DFT results

| Compound | Space group | System | Functional | Remark | Result |
|---|---|---|---|---|---|
| Ir2 Rh1 | - | (001) film, ca. 11 Å thick, outermost rhodium exchanged for cobalt | HSEsol | - | calculated electronic band gap 0.00 eV |
| cubic Au1 Mg7 | Fm-3m | cadmium substitutional on magnesium (next to 12 Mg), 1/56 substitution | r2SCAN | - | substitution energy -0.57 eV |
| monoclinic As1 Cd6 S2 Se5 Zn2 | Pm | near pair | r²SCAN+D4 | - | calculated HOMO-LUMO gap 0.000 eV |
| cubic Cd1 S4 Sn3 | Pm-3m | - | BLYP | - | calculated electronic band gap 0.00 eV |
| trigonal O6 U1 V2 | P-31m | neutral hydrogen interstitial, supercell size: 27 atoms | PBEsol | - | total spin moment per cell 13 μB; maximum spin magnetic moment on a single atom 1.143 μB |
| GaAl2N2As | P3m1 | - | PBEsol | - | DOS near EF (about ±0.4 eV) 0.147 states/eV per atom |
| Cu5Al | P-62m | (10-10) surface, 7.6 Å film | PBEsol | - | E_surf 1.90 J m-2 |
| monoclinic Al2 Ga2 P3 Sb1 | Pm | mercury substitutional on gallium (next to 3 P and 1 Sb), 1/8 substitution | LDA | doubtful: it includes the strain energy of another functional's geometry | substitution energy 1.28 eV |
| monoclinic Au1 Cu1 S4 | P2/c | - | HSE06 | - | density 5.602 g/cm³; mean nearest-neighbour (NN) spacing 2.151 Å; lattice parameter a 7.626 Å; lattice constant b 4.315 Å; cell length c 8.354 Å; β angle of the conventional unit cell 123.0 ° |
| monoclinic Cu1 In2 Sb2(0 0 1) | P21/c | 11.2 Å thin film | HISS+SOC | - | DOS near EF (about ±0.2 eV) 0.274 states/eV per atom |
| orthorhombic Fe1 Ge1 Nb1(0 1 0) | Pnma | 3.8 Å thin film | r²SCAN+rVV10 | doubtful: the cells may be in different spin or electronic states, so their differences needn't come from the stated change | vacuum work function 4.51 eV |
| triclinic Cu12 Ir1 Ni1 | P-1 | - | rev-vdW-DF2 | - | calculated electronic band gap 0.00 eV |